First-principles data

GeO₄Zr in P4̄m2 by PBE → electron effective mass 0.26 m_e
wurtzite InN, +3% (0001) biaxial strain by PBEsol → cell parameter a 3.638 angstrom, length of lattice vector c 5.564 angstrom, theoretical density 6.710 g cm⁻³, average nearest-neighbor distance 2.175 angstrom, minimum distance from In to its nearest neighbors 2.175 angstrom, longest In–neighbour distance in the first coordination sphere 2.186 angstrom; vs observed: unstrained InN (P63mc): a = 3.533, c = 5.692 Å; unstrained InN (wurtzite, P63mc): density = 6.813 g/cm³ (300 K, X-ray density)
Ga2AlBAs4 in P3m1, -4.5% uniaxial strain along [1-100], other dimensions held by PBEsol (remark: without LO-TO splitting) → top zone-centre optical mode 614 cm^-1
Al₃AsB₂N₆ in P3m1, at p = 1.5 GPa by LDA → calculated E_gap 0.00 eV
CuLiS₈Ti₄ in F4̄3m, under uniaxial strain of -1% in the [111] direction by PBE (remark: doubtful) → density of electronic states g(E) within roughly 0.4 eV on either side of the Fermi level 0.489 states/eV per atom
NbO₄V in Cmmm by PBE → average volume per atom 11.1 Å³ per atom
Cd₂MgS₅Zn₂ in R3m, at p = 4 GPa by PBE → directional harmonic mean hole mass ⟨1/mh*⟩⁻¹ 0.482 m_e
CuO in P4₂/mmc by PBEsol → density of electronic states g(E) within roughly 0.2 eV on either side of the Fermi level 0.557 states/eV per atom, ⟨vF⟩ 2.983 10⁵ m/s
AgIn in P-3m1, +3% biaxial strain in the (0001) plane by r²SCAN → average volume per atom 21.8 Å³ per atom
β-As₂Mg₃, -1% (101̄0) biaxial strain by PBEsol (remark: doubtful) → ε∞ (isotropic average) 11.16, static refractive index n(0) averaged over directions 3.341
Al₂In₂KNa₃ in P4̄m2 by PBE+D3 → density of electronic states g(E) within roughly 0.2 eV on either side of the Fermi level 0.198 states/eV per atom
NbRu₃TaTi in Pmm2, at p = 2 GPa by PBEsol → average volume per atom 14.9 Å³ per atom